At the GGA-PBEsol level, SrCaO2 in R-3m (+1% biaxial strain in the (0001) plane) shows a volume of 15.4 Å³ per atom.
At the r2SCAN+D3(BJ) level, ordered PBr1.5I1.5 in P-6 (at 3 GPa) shows a volume of 29.2 Å³ per atom.
According to r²SCAN, Ta8Ru3Cd in P4/mmm has a volume of 17.1 Å³ per atom.
At the GGA-PBEsol level, BePb3S4 in P-43m shows a volume of 28.1 Å³ per atom.